Calculated properties

Q: What does DFT (LDA) give for h-BN (space group P63/mmc) (-0.75% uniaxial strain along [1-100])?
A: The lowest optical phonon at the zone centre (negative if imaginary) is 37.46 cm⁻¹.

Q: What does DFT (LDA) give for tetragonal BiFNa2Sr (space group P4/mmm, no. 123)?
A: The lowest optical phonon at the zone centre (negative if imaginary) is 70.91 cm⁻¹.

Task: estimate the DFT (r2SCAN) result for triclinic InPS3Se (space group P1, no. 1) (uniaxially strained by +3% along [001]).
Answer: lowest optical phonon at the zone centre (negative if imaginary) 63.48 cm⁻¹, mean electronic relative permittivity 5.355 and long-wavelength refractive index (mean over directions) 2.314

Q: What does PET-OMAD-S (machine-learned potential) give for rhombohedral CHf2Mg (space group R-3m, no. 166)?
A: The lowest optical phonon at the zone centre (negative if imaginary) is 131.2 cm⁻¹.

Q: What does rVV10 give for trigonal ordered TiS1.25Te0.75 (space group P3m1, no. 156) (uniaxially strained by -1.2% along [11-20])?
A: The lowest optical phonon at the zone centre (negative if imaginary) is 14.38 cm⁻¹.

Task: estimate the hybrid DFT (HSE06) result for Ir2PtNiAl2 (space group P4mm).
Answer: lowest optical phonon at the zone centre (negative if imaginary) 88.29 cm⁻¹

Task: estimate the r²SCAN+D3(BJ) result for rhombohedral ClHLu (space group R-3m, no. 166).
Answer: lowest optical phonon at the zone centre (negative if imaginary) 66.75 cm⁻¹

Task: estimate the DFT-PBEsol result for Ba2O2Te (space group C2/m).
Answer: lowest optical phonon at the zone centre (negative if imaginary) 62.24 cm⁻¹

Task: estimate the PET-OMAD-S (machine-learned potential) result for monoclinic BiSTe (space group C2/m, no. 12).
Answer: lowest optical phonon at the zone centre (negative if imaginary) 33.31 cm⁻¹

Task: estimate the hybrid DFT (HSE06) result for hexagonal Co2Ru3W (space group P-6m2, no. 187) (remark: doubtful).
Answer: lowest optical phonon at the zone centre (negative if imaginary) -77.85 cm⁻¹

Task: estimate the DFT-PBEsol result for rhombohedral AgLuSSe (space group R-3m, no. 166) (+1.5% (11-20) biaxial strain).
Answer: lowest optical phonon at the zone centre (negative if imaginary) 47.37 cm⁻¹, mean electronic relative permittivity 9.220 and long-wavelength refractive index (mean over directions) 3.036

Task: estimate the hybrid DFT (HSE06) result for orthorhombic Ag4AuRh (space group Pmmm, no. 47).
Answer: lowest optical phonon at the zone centre (negative if imaginary) 40.96 cm⁻¹